amorphous InGaZnO_x (In/Ga/Zn molar ratio 1/3/6), Zn atom (neighbours O at 1.91, 1.93 and 1.98 Å; nearest metal Zn at 2.87 Å; 3.93 Å from the defect) at an O vacancy holding one H (charge 0; as H on metal; the missing O was bonded to 1 Ga and 3 Zn; nearest metals Zn at 1.8 Å, Ga at 1.9 Å, Zn at 2.2 Å, Zn at 2.7 Å and Zn at 3.5 Å); LAK on r2SCAN geometries (remark: a learned potential made the glass; it may ionize in a larger cell; this form is never the stable one in HSE06); s-orbital spin population in the atom's PAW sphere 0.013 electrons; p-orbital spin population in the atom's PAW sphere 0.015 electrons; spin-up minus spin-down d occupation in the atom's PAW sphere 0.011 electrons
amorphous In-Ga oxide (In:Ga = 1:1), In atom (neighbours O at 2.04, 2.05 and 2.11 Å; nearest metal Ga at 3.02 Å; 1.97 Å from the defect) at an O vacancy holding one H (charge 0; as H on metal; the missing O was bonded to 3 Ga; nearest metals Ga at 1.8 Å, In at 2.0 Å, Ga at 2.7 Å, Ga at 3.3 Å and Ga at 3.4 Å); LAK on r2SCAN geometries (remark: a learned potential made the glass; this form is never the stable one in HSE06); s-orbital spin population in the atom's PAW sphere 0.025 electrons; p-orbital spin population in the atom's PAW sphere 0.061 electrons; spin-up minus spin-down d occupation in the atom's PAW sphere 0.015 electrons
low-density a-InGaZnO<sub>4</sub> (ρ = 5.24 g/cm³), Ga atom (neighbours O at 1.82, 1.83, 1.87 and 1.97 Å; nearest metal Ga at 2.98 Å; 4.3 Å from the defect) at an O vacancy (charge +1; the missing O was bonded to 1 In and 3 Zn; nearest metals In at 1.9 Å, Zn at 2.3 Å, Zn at 2.3 Å, Zn at 2.5 Å and Ga at 3.8 Å); LAK on r2SCAN geometries (remark: a learned potential made the glass; this form is never the stable one in HSE06); s-orbital spin population in the atom's PAW sphere 0.002 electrons; p-orbital spin population in the atom's PAW sphere 0.001 electrons; spin-up minus spin-down d occupation in the atom's PAW sphere 0.001 electrons
non-crystalline In-Ga oxide of metal composition In:Ga = 1:5, H atom (neighbours Ga at 2.07 Å (which has 5 O), Ga at 2.07 Å (4 O); nearest O at 2.23 and 2.26 Å) with the most spin in its sphere at interstitial H (charge 0; as H on metal; nearest metals Ga at 2.1 Å, Ga at 2.1 Å, Ga at 2.6 Å, Ga at 3.0 Å and Ga at 3.1 Å); DFT-r2SCAN (remark: a learned potential made the glass; this form is never the stable one in HSE06); s-orbital spin population in the atom's PAW sphere 0.312 electrons
amorphous In-Ga-Zn oxide (In:Ga:Zn = 5:1:6), In atom (neighbours O at 2.05, 2.06, 2.07 and 2.10 Å; nearest metal Ga at 3.16 Å; 2.16 Å from the defect) at an O vacancy (charge +1; the missing O was bonded to 2 In and 2 Zn; nearest metals In at 2.0 Å, Zn at 2.1 Å, In at 2.2 Å, Zn at 2.6 Å and Ga at 3.6 Å); LAK on r2SCAN geometries (remark: a learned potential made the glass; this form is never the stable one in HSE06); s-orbital spin population in the atom's PAW sphere 0.006 electrons; p-orbital spin population in the atom's PAW sphere 0.001 electrons; spin-up minus spin-down d occupation in the atom's PAW sphere 0.004 electrons
amorphous In-Zn oxide (In:Zn = 1:5), O atom (neighbours In at 2.12 Å (which has 4 O), In at 2.13 Å (6 O), In at 2.15 Å (5 O); 2.91 Å from the defect) at an O vacancy (charge +1; the missing O was bonded to 1 In and 3 Zn; nearest metals Zn at 2.0 Å, In at 2.0 Å, Zn at 2.3 Å, Zn at 2.4 Å and Zn at 3.6 Å); DFT-r2SCAN (remark: a learned potential made the glass; this form is never the stable one in HSE06); s-orbital spin population in the atom's PAW sphere 0.005 electrons; p-orbital spin population in the atom's PAW sphere 0.069 electrons
amorphous InGaZnO_x (In/Ga/Zn molar ratio 1/2/1), O atom (neighbours Ga at 1.82 Å (which has 4 O), In at 2.11 Å (5 O), In at 2.14 Å (4 O); 3.98 Å from the defect) at an O vacancy holding one H (charge 0; as H on metal; the missing O was bonded to 1 In, 1 Ga and 1 Zn; nearest metals Ga at 1.8 Å, In at 2.1 Å, Zn at 2.5 Å, Ga at 2.9 Å and Zn at 3.1 Å); DFT-r2SCAN (remark: a learned potential made the glass; it may ionize in a larger cell; this form is never the stable one in HSE06); s-orbital spin population in the atom's PAW sphere 0.011 electrons; p-orbital spin population in the atom's PAW sphere 0.041 electrons
amorphous InGaZnO_x (In/Ga/Zn molar ratio 1/1/2), In atom (neighbours O at 2.08, 2.09, 2.14, 2.22 and 2.23 Å; nearest metal Zn at 3.04 Å; 4.62 Å from the defect) at an O vacancy holding two H (charge +1; as H2; the missing O was bonded to 2 In and 2 Zn; nearest metals In at 2.1 Å, Zn at 2.3 Å, In at 2.6 Å, Zn at 3.0 Å and Ga at 3.4 Å); HSE06 on r2SCAN geometries (remark: a learned potential made the glass; it may ionize in a larger cell; this form is never the stable one in HSE06); s-orbital spin population in the atom's PAW sphere 0.003 electrons; p-orbital spin population in the atom's PAW sphere 0.000 electrons; spin-up minus spin-down d occupation in the atom's PAW sphere 0.000 electrons
amorphous In-Ga-Zn oxide (In:Ga:Zn = 3:1:2), In atom (neighbours O at 2.02, 2.15, 2.23 and 2.45 Å; nearest metal In at 3.21 Å; 1.73 Å from the defect) with the most spin in its sphere at an O vacancy (charge +1; the missing O was bonded to 2 In, 1 Ga and 1 Zn; nearest metals In at 1.7 Å, In at 1.9 Å, Ga at 2.2 Å, Zn at 3.0 Å and Ga at 3.4 Å); HSE06 on r2SCAN geometries (remark: a learned potential made the glass; it may ionize in a larger cell; this form is never the stable one in HSE06); s-orbital spin population in the atom's PAW sphere 0.117 electrons; p-orbital spin population in the atom's PAW sphere 0.065 electrons; spin-up minus spin-down d occupation in the atom's PAW sphere 0.009 electrons
non-crystalline Ga-Zn oxide of metal composition Ga:Zn = 1:1, Ga atom (neighbours O at 1.83, 1.85, 1.85 and 1.86 Å; nearest metal Zn at 3.05 Å; 4.88 Å from the defect) at an O vacancy (charge +1; the missing O was bonded to 3 Ga; nearest metals Ga at 1.8 Å, Ga at 2.0 Å, Ga at 2.1 Å, Zn at 3.3 Å and Zn at 3.6 Å); DFT-r2SCAN (remark: a learned potential made the glass; this form is never the stable one in HSE06); s-orbital spin population in the atom's PAW sphere 0.003 electrons; p-orbital spin population in the atom's PAW sphere 0.003 electrons; spin-up minus spin-down d occupation in the atom's PAW sphere 0.002 electrons
non-crystalline Ga-Zn oxide of metal composition Ga:Zn = 5:1, Zn atom (neighbours O at 1.97, 1.98, 1.99, 2.20 and 2.33 Å; nearest metal Ga at 2.90 Å; 4.15 Å from the defect) at an O vacancy holding one H (charge 0; as H on metal; the missing O was bonded to 2 Ga and 1 Zn; nearest metals Ga at 1.7 Å, Ga at 1.8 Å, Zn at 2.4 Å, Ga at 2.9 Å and Ga at 3.1 Å); LAK on r2SCAN geometries (remark: a learned potential made the glass; this form is never the stable one in HSE06); s-orbital spin population in the atom's PAW sphere 0.002 electrons; p-orbital spin population in the atom's PAW sphere 0.002 electrons; spin-up minus spin-down d occupation in the atom's PAW sphere 0.002 electrons
amorphous Ga-Zn oxide (Ga:Zn = 1:2), Zn atom (neighbours O at 1.96, 1.97, 1.98 and 1.99 Å; nearest metal Ga at 3.14 Å; 5.21 Å from the defect) at interstitial H (charge 0; as a hydroxyl; nearest metals Ga at 2.4 Å, Zn at 2.5 Å, Ga at 2.6 Å, Zn at 2.7 Å and Zn at 2.8 Å); HSE06 on r2SCAN geometries (remark: a learned potential made the glass; this form is never the stable one in HSE06); s-orbital spin population in the atom's PAW sphere 0.004 electrons; p-orbital spin population in the atom's PAW sphere 0.003 electrons; spin-up minus spin-down d occupation in the atom's PAW sphere 0.002 electrons